First-principles data

HSE06 run on CuSnF₆ (C2/c, monoclinic) finished: calculated minimum vertical gap between the valence and conduction bands = 4.54 eV, calculated energy gap including spin-orbit interaction = 4.40 eV